1. ordered Hf0.75Zr0.25O2 (Cm, #8): PBEsol conduction-band effective mass 0.87 m_e
2. CO2-III (Cmce, #64): r2SCAN-L conduction-band effective mass 0.74 m_e
3. CdPb2Cl6 (P-31m, #162): r2SCAN+rVV10 conduction-band effective mass 0.67 m_e
4. Zn4BeMgS6 (Cm, #8), -2% uniaxial deformation along [100]: HSE06 conduction-band effective mass 0.24 m_e
5. ZnSnMg2O4 (P2/m, #10), 16 GPa: HSE06 conduction-band effective mass 0.37 m_e
6. Li2HgGeS2Se2 (Fmm2), +2% biaxial strain in the (001) plane, other dimensions held: LDA conduction-band effective mass 0.16 m_e
7. Pb3Cd2O8 (C2/m, #12), constrained to the Cd2Sn3O8 lattice: PBEsol conduction-band effective mass 0.16 m_e
8. Be4ZnTe5 (I-4m2): HSE06 conduction-band effective mass 0.38 m_e